PBEsol gives Co3 Cu3 Pt2 (P4mm) a density of states within about 0.2 eV of the Fermi energy of 0.886 states/eV per atom, a spin polarization ratio near the Fermi energy of -55.78 % and a largest single-site spin moment (m$_{max}$) of 1.723 Bohr magnetons. PBE gives Cr2 Mo1 N4 W1 (P3m1) a density of states within about 0.2 eV of the Fermi energy of 0.572 states/eV per atom. rSCAN predicts that NbS (F-43m) has a density of states within about 0.2 eV of the Fermi energy of 1.208 states/eV per atom and an average electron speed at the Fermi level of 4.013 10⁵ m/s. PBE gives MnP-type PtSi a density of states within about 0.2 eV of the Fermi energy of 0.235 states/eV per atom. PBEsol predicts that Au5 Sn1 (R32) ((10$\bar{1}$0) biaxial strain, ε$_{∥}$ = +1.6%, ε$_{⊥}$ = 0) has a density of states within about 0.2 eV of the Fermi energy of 0.278 states/eV per atom and a mean in-plane stress (negative in compression) of 4.447 GPa. PBEsol predicts that AuCuAl2 (P-3m1) has a density of states within about 0.2 eV of the Fermi energy of 0.385 states/eV per atom and an average electron speed at the Fermi level of 9.695 10⁵ m/s. r2SCAN predicts that Co1 Ni1 Si4 (P4/mmm) (biaxial ε$_{∥}$ = +2%, (001) plane) has a density of states within about 0.2 eV of the Fermi energy of 0.165 states/eV per atom. r2SCAN predicts that Ge3 Ir1 La1 (I4mm) (biaxial ε$_{∥}$ = +2%, (001) plane) has a density of states within about 0.2 eV of the Fermi energy of 0.317 states/eV per atom, a strain-induced change in total energy of 8.982 meV atom⁻¹ and a mean in-plane stress (negative in compression) of 3.587 GPa. LDA predicts that Co2 Ir1 Pt1 Si4 (Pm) (lattice parameters set to IrCo$_{2}$NiSi$_{4}$ values) has a density of states within about 0.2 eV of the Fermi energy of 0.325 states/eV per atom. PBEsol predicts that face-centered cubic Pd (at 5 gigapascals) has a density of states within about 0.2 eV of the Fermi energy of 2.192 states/eV per atom, an average electron speed at the Fermi level of 2.887 10⁵ m/s, an isotropically averaged Drude plasma energy of 7.291 eV and a ρ$_{0λ}$ averaged over transport directions of 4.153 10⁻¹⁶ Ω m². Experiment gives Pd (Fm-3m) at ambient pressure a plasma energy of 6.5 eV (crystalline, Drude fit). PBE gives Al1 Ni1 (Amm2) (starting from the Pm structure) a density of states within about 0.2 eV of the Fermi energy of 0.514 states/eV per atom and a relative energy E$_{rel}$ (reference: Amm2 structure) of 0.40 meV atom⁻¹. PBEsol predicts that PdNi3Sn2Si2 (Pm) has a density of states within about 0.2 eV of the Fermi energy of 0.429 states/eV per atom.